Computed values

Pt2Cu9Au (P4/mmm) by r2SCAN meta-GGA -> unscreened plasma energy of free electrons 6.29 eV, least unscreened plasma energy over polarisations 6.20 eV, plasmonic quality −ε1/ε2 at 633 nm 0.74, sunlight absorbed by an opaque piece 30 %, daylight through a 10 nm film 27 %, width of hyperbolic range 0.00 eV
U2ReSi3 (P63/mmc) by r2SCAN meta-GGA -> unscreened plasma energy of free electrons 1.86 eV, least unscreened plasma energy over polarisations 1.63 eV, lowest plasmon 17.23 eV, sunlight absorbed by an opaque piece 43 %, daylight through a 10 nm film 19 %, width of hyperbolic range 0.00 eV
Sr2Ag3Zn4Sn (P-4m2) by r2SCAN meta-GGA -> unscreened plasma energy of free electrons 4.39 eV, least unscreened plasma energy over polarisations 2.38 eV, lowest plasmon 10.06 eV, plasmonic quality −ε1/ε2 at 633 nm 0.67, sunlight absorbed by an opaque piece 29 %, daylight through a 10 nm film 27 %
Mg2Pt4Si3 (Cmce) by r2SCAN meta-GGA -> unscreened plasma energy of free electrons 4.75 eV, least unscreened plasma energy over polarisations 4.18 eV, lowest plasmon 19.85 eV, plasmonic quality −ε1/ε2 at 633 nm 0.43, sunlight absorbed by an opaque piece 37 %, daylight through a 10 nm film 34 %
Ru2As3 (C2/m) by r2SCAN meta-GGA -> unscreened plasma energy of free electrons 2.85 eV, least unscreened plasma energy over polarisations 2.06 eV, lowest plasmon 21.96 eV, sunlight absorbed by an opaque piece 52 %, daylight through a 10 nm film 24 %, width of hyperbolic range 0.00 eV
La2AuSb (Cmcm) by r2SCAN+rVV10 -> unscreened plasma energy of free electrons 2.68 eV, least unscreened plasma energy over polarisations 1.22 eV, lowest plasmon 11.29 eV, sunlight absorbed by an opaque piece 55 %, daylight through a 10 nm film 37 %, width of hyperbolic range 0.00 eV
Mg2Au6Al (P42/mnm) by r2SCAN meta-GGA -> unscreened plasma energy of free electrons 5.70 eV, least unscreened plasma energy over polarisations 5.28 eV, plasmonic quality −ε1/ε2 at 633 nm 1.7, sunlight absorbed by an opaque piece 20 %, daylight through a 10 nm film 28 %, width of hyperbolic range 0.00 eV
Sc4Zn (I4/mmm) by r2SCAN meta-GGA -> unscreened plasma energy of free electrons 3.10 eV, least unscreened plasma energy over polarisations 2.54 eV, lowest plasmon 13.10 eV, plasmonic quality −ε1/ε2 at 633 nm 0.01, sunlight absorbed by an opaque piece 46 %, daylight through a 10 nm film 34 %
LaIn4 (Imma) by r2SCAN meta-GGA -> unscreened plasma energy of free electrons 3.99 eV, least unscreened plasma energy over polarisations 3.65 eV, lowest plasmon 11.77 eV, plasmonic quality −ε1/ε2 at 633 nm 0.73, sunlight absorbed by an opaque piece 28 %, daylight through a 10 nm film 20 %
YScZr2 (Amm2) by r2SCAN meta-GGA -> unscreened plasma energy of free electrons 3.25 eV, least unscreened plasma energy over polarisations 2.97 eV, lowest plasmon 13.76 eV, sunlight absorbed by an opaque piece 42 %, daylight through a 10 nm film 17 %, width of hyperbolic range 0.00 eV
NaCl-type protactinium monocarbide by r2SCAN meta-GGA -> unscreened plasma energy of free electrons 5.61 eV, lowest plasmon 5.39 eV, interband onset 0.91 eV, sunlight absorbed by an opaque piece 51 %, daylight through a 10 nm film 41 %, mean interband ε2 from 800 to 2500 nm 7.0
SrMgZnIn2 (I-4m2) by r2SCAN meta-GGA -> unscreened plasma energy of free electrons 5.29 eV, least unscreened plasma energy over polarisations 5.08 eV, lowest plasmon 11.03 eV, plasmonic quality −ε1/ε2 at 633 nm 0.04, sunlight absorbed by an opaque piece 41 %, daylight through a 10 nm film 21 %
Sr2Ru2Ga2C (C2/m) by r2SCAN meta-GGA -> unscreened plasma energy of free electrons 2.90 eV, least unscreened plasma energy over polarisations 1.96 eV, lowest plasmon 13.58 eV, sunlight absorbed by an opaque piece 52 %, daylight through a 10 nm film 35 %, width of hyperbolic range 0.00 eV
NiCu2Au (P4/mmm) by r2SCAN meta-GGA -> unscreened plasma energy of free electrons 5.95 eV, least unscreened plasma energy over polarisations 5.62 eV, plasmonic quality −ε1/ε2 at 633 nm 0.61, sunlight absorbed by an opaque piece 32 %, daylight through a 10 nm film 27 %, width of hyperbolic range 0.00 eV
MnRh4Al3 (Pmmm) by r2SCAN meta-GGA -> unscreened plasma energy of free electrons 3.77 eV, least unscreened plasma energy over polarisations 3.54 eV, sunlight absorbed by an opaque piece 47 %, daylight through a 10 nm film 26 %, mean interband ε2 from 800 to 2500 nm 28
MgAu2Al (P63/mmc) by r2SCAN meta-GGA -> unscreened plasma energy of free electrons 6.60 eV, least unscreened plasma energy over polarisations 5.19 eV, lowest plasmon 12.27 eV, plasmonic quality −ε1/ε2 at 633 nm 0.14, sunlight absorbed by an opaque piece 33 %, daylight through a 10 nm film 19 %
NbRh3Sn2 (Imma) by r2SCAN meta-GGA -> unscreened plasma energy of free electrons 3.06 eV, least unscreened plasma energy over polarisations 1.78 eV, lowest plasmon 17.47 eV, sunlight absorbed by an opaque piece 43 %, daylight through a 10 nm film 19 %, width of hyperbolic range 0.00 eV
Ti2AuN (Cmcm) by r2SCAN meta-GGA -> unscreened plasma energy of free electrons 2.99 eV, least unscreened plasma energy over polarisations 2.42 eV, lowest plasmon 13.12 eV, sunlight absorbed by an opaque piece 43 %, daylight through a 10 nm film 22 %, width of hyperbolic range 0.00 eV
MnPd3Al2 (P4/mmm) by r2SCAN meta-GGA -> unscreened plasma energy of free electrons 5.42 eV, least unscreened plasma energy over polarisations 3.17 eV, lowest plasmon 16.44 eV, plasmonic quality −ε1/ε2 at 633 nm 0.40, sunlight absorbed by an opaque piece 34 %, daylight through a 10 nm film 34 %
La4NiAu3 (Pmm2) by r2SCAN meta-GGA -> unscreened plasma energy of free electrons 3.88 eV, least unscreened plasma energy over polarisations 3.47 eV, lowest plasmon 11.58 eV, plasmonic quality −ε1/ε2 at 633 nm 0.50, sunlight absorbed by an opaque piece 39 %, daylight through a 10 nm film 35 %
ScIr2SiB (I4mm) by r2SCAN meta-GGA -> unscreened plasma energy of free electrons 5.38 eV, least unscreened plasma energy over polarisations 4.82 eV, lowest plasmon 19.35 eV, interband onset 0.34 eV, sunlight absorbed by an opaque piece 46 %, daylight through a 10 nm film 32 %
Sr2Pd4Bi3Sb (P-4m2) by r2SCAN+rVV10 -> unscreened plasma energy of free electrons 3.77 eV, least unscreened plasma energy over polarisations 2.14 eV, lowest plasmon 10.97 eV, plasmonic quality −ε1/ε2 at 633 nm 0.81, sunlight absorbed by an opaque piece 40 %, daylight through a 10 nm film 55 %
BaMo6Te8 (R-3) by r2SCAN+rVV10 -> unscreened plasma energy of free electrons 1.12 eV, least unscreened plasma energy over polarisations 0.88 eV, lowest plasmon 17.08 eV, sunlight absorbed by an opaque piece 61 %, daylight through a 10 nm film 32 %, width of hyperbolic range 0.00 eV
Li2Ca3Al (P-3m1) by r2SCAN meta-GGA -> unscreened plasma energy of free electrons 2.63 eV, least unscreened plasma energy over polarisations 2.57 eV, lowest plasmon 9.57 eV, plasmonic quality −ε1/ε2 at 633 nm 0.54, sunlight absorbed by an opaque piece 38 %, daylight through a 10 nm film 49 %
Mg5ZrZn6 (Cmmm) by r2SCAN meta-GGA -> unscreened plasma energy of free electrons 4.56 eV, least unscreened plasma energy over polarisations 4.27 eV, lowest plasmon 12.70 eV, plasmonic quality −ε1/ε2 at 633 nm 0.50, sunlight absorbed by an opaque piece 30 %, daylight through a 10 nm film 17 %
MoPt2 (Immm) by r2SCAN meta-GGA -> unscreened plasma energy of free electrons 6.07 eV, least unscreened plasma energy over polarisations 4.39 eV, lowest plasmon 12.70 eV, sunlight absorbed by an opaque piece 34 %, daylight through a 10 nm film 10 %, width of hyperbolic range 0.02 eV
RhPdSn (P63/mmc) by r2SCAN meta-GGA -> unscreened plasma energy of free electrons 4.83 eV, least unscreened plasma energy over polarisations 3.64 eV, lowest plasmon 14.73 eV, plasmonic quality −ε1/ε2 at 633 nm 0.12, sunlight absorbed by an opaque piece 40 %, daylight through a 10 nm film 31 %
Cu2MnCr3O8 (R-3m) by r2SCAN+U -> unscreened plasma energy of free electrons 0.41 eV, least unscreened plasma energy over polarisations 0.34 eV, lowest plasmon 9.91 eV, sunlight absorbed by an opaque piece 79 %, daylight through a 10 nm film 73 %, width of hyperbolic range 0.00 eV
LaTh3As4 (Cmmm) by r2SCAN+rVV10 -> unscreened plasma energy of free electrons 4.62 eV, least unscreened plasma energy over polarisations 4.57 eV, lowest plasmon 1.49 eV, width of clear window above plasmon 0.00 eV, sunlight absorbed by an opaque piece 56 %, daylight through a 10 nm film 60 %
Ca5Rh2Sn (I4/mcm) by r2SCAN meta-GGA -> unscreened plasma energy of free electrons 1.58 eV, least unscreened plasma energy over polarisations 1.02 eV, lowest plasmon 10.22 eV, sunlight absorbed by an opaque piece 48 %, daylight through a 10 nm film 29 %, width of hyperbolic range 0.00 eV
Sc8RhPt2 (C2/m) by r2SCAN meta-GGA -> unscreened plasma energy of free electrons 1.79 eV, least unscreened plasma energy over polarisations 1.51 eV, lowest plasmon 12.90 eV, sunlight absorbed by an opaque piece 50 %, daylight through a 10 nm film 32 %, width of hyperbolic range 0.00 eV
TiV2Ir9 (P4/mmm) by r2SCAN meta-GGA -> unscreened plasma energy of free electrons 5.13 eV, least unscreened plasma energy over polarisations 4.80 eV, sunlight absorbed by an opaque piece 33 %, daylight through a 10 nm film 8 %, width of hyperbolic range 0.00 eV, mean interband ε2 from 800 to 2500 nm 50